## Ge11Si in P3m1, No. 156, neutral Cu interstitial (Cu_i), 36-atom cell
PBE0 results
largest atomic spin magnetic moment: 0.092 Bohr magnetons